First-principles data

Crystal; Space group; System; Functional; Remark; Result
ZrSc7Bi4; I-42m, No. 121; -; r²SCAN; -; "ρ 7.023 g/cm^3; mean nearest-neighbor separation 3.020 angstrom; length of lattice vector a 6.085 angstrom; lattice constant c 15.86 angstrom; mean bond length between the Bi site and its 9 nearest neighbours 3.085 angstrom"
InBiTa2O8; P-1, No. 2; +1.6% biaxial strain in the (001) plane; HSE; -; "distance from Bi to its farthest first-shell neighbor 3.017 angstrom; out-of-plane strain ε_⊥ for the (001) orientation -1.281 %"
IrCu; P4mm; -; PET-OMat-S (machine-learned potential); -; "elastic constant C44 115.5 GPa; Poisson's ratio (Hill) 0.303; longitudinal sound velocity v_l (polycrystalline) 4.634 km s⁻¹; transverse elastic wave velocity in the polycrystal 2.464 km s⁻¹; θ_D from the mean sound velocity 345.6 K"
K2TaNbO6; Imm2; -1% biaxial strain in the (010) plane; r²SCAN; doubtful: the cell's symmetry or starting geometry may have kept it from a lower structure; theoretical E_g^dir 2.251 eV
VCr2Co6Al3; Immm; -; r2SCAN+rVV10; -; net magnetic moment μ 0.67 μ_B/atom
CaZrSiGeO7; P1, No. 1; -; N12; doubtful: it includes the strain energy of another functional's geometry; E_form -2.82 eV per atom
NbVS3Te; P3m1, No. 156; -; rVV10; -; net magnetic moment μ 0.12 μ_B/atom
ordered Ga0.5Al0.5O; R-3m, No. 166; -2.4% uniaxial strain along [1-100]; mBEEF; -; volume per atom 10.2 A^3/atom
Al7As5Sb2; R3m, No. 160; -; GGA-PBEsol; doubtful; static ε_r 12.3
InGe; Fd-3m, No. 227; -; HSE; doubtful; average band velocity magnitude at E_F 9.537 10⁵ m/s
Cu2In; Cmcm, No. 63; at 4 GPa; PET-MAD-S 1.6 (machine-learned potential); -; volume per atom 14.3 A^3/atom
Bi4PdRh; P2/m, No. 10; -; r2SCAN+D3(BJ)-ATM; -; electronic density of states near the Fermi level (within about 0.4 eV) 0.286 states/eV per atom